r2SCAN + SOC run on MnTi2S6 [C2/m] finished: μ_orb of Mn (spins ∥ b) = 0.004 Bohr magnetons, Mn orbital magnetic moment (spin quantization axis along [0.48 0 1]) = 0.003 Bohr magnetons
r²SCAN run on LaIrSn5 [P4/mmm], Mössbauer hyperfine parameters of 193Ir finished: ΔEQ(Ir) = 0.57 mm/s, zz component of the Ir electric-field-gradient tensor in its principal axis system = 3.70 ×10²¹ V/m², quadrupole asymmetry parameter for iridium = 0.00
r²SCAN run on KNiAu3(CN)6 [P312] finished: zz component of the Au electric-field-gradient tensor in its principal axis system = -85.4 ×10²¹ V/m², quadrupole asymmetry parameter for gold = 0.06, magnitude of the Au quadrupole coupling constant = 1129 MHz, frequency of the uppermost Au NQR line = 565 MHz
r²SCAN run on Sr2IrIn [Amm2] finished: zz component of the Ir electric-field-gradient tensor in its principal axis system = 12.4 ×10²¹ V/m², quadrupole asymmetry parameter for iridium = 0.89, magnitude of the Ir quadrupole coupling constant = 245 MHz, frequency of the uppermost Ir NQR line = 138 MHz